Calculated properties

- Mg2CdHg5Se2Te6 [#1]: DFT-HSE06 (remark: doubtful: it includes the strain energy of another functional's geometry) E_mix (ref. MgCd3SeTe3 and MgHg3SeTe3, both Cm) -2.102 meV per atom